## low-density amorphous InGaZnO$_{4}$ (4.75 g/cm³), In atom (neighbours O at 2.10, 2.11, 2.15, 2.17 and 2.29 Å; nearest metal Zn at 3.02 Å; 2.97 Å from the defect) at interstitial H (charge +1; as a hydroxyl; nearest metals Ga at 2.5 Å, In at 2.8 Å, In at 2.9 Å, In at 3.0 Å and In at 3.0 Å)
LAK on r²SCAN geometries results
remark: such values missed their lab check, which had only other elements; a learned potential made the glass; includes a lasting rearrangement of the glass
quadrupole coupling constant C_Q of ¹¹⁵In: 282 MHz
asymmetry parameter of the nuclear quadrupole interaction: 0.36

## cubic In$_{2}$O$_{3}$, oxygen vacancies, charge +2, no free-carrier scattering, 1e20 defects/cm³
HSE06 (partly with r²SCAN force constants) + T-matrix and Boltzmann transport results
remark: the same calculation in r2SCAN missed its lab check on dopants that give free carriers; the defect's scattering is probably a little low; the change in the bonds probably reaches beyond the atoms calculated; a lower structure may have been missed; this charge state may not be the stable one
phonon thermal conductivity at 200 K: 17.6 W/(m K)
phonon thermal conductivity at 400 K: 8.38 W/(m K)
phonon thermal conductivity at 600 K: 5.80 W/(m K)

## gaseous GaMe2(SiCl3)
PBE0-D3(BJ) results
electric dipole moment: 3.27 D
energy of the highest occupied molecular orbital: -7.48 eV
calculated H-L gap: 5.55 eV
E$_{ZPE}$: 203.0 kJ mol⁻¹
standard molar entropy at 298 K: 487 J/(mol K)
harmonic IR peak position of the most intense band: 555 cm-1

## 4H-SiC, W interstitial (W$_\text{i}$), 4H polytype, neutral, averaged over directions
PBEsol (partly with r²SCAN force constants) + T-matrix and Boltzmann transport results
remark: the same calculation in r2SCAN missed its lab check; rough, as it's largely extrapolated to long waves; from a small supercell, whose images affect the defect strongly; the force constants are rough
lattice thermal conductivity at 300 K for a defect concentration of 1 × 10²¹ cm⁻³: 28.8 W/(m K)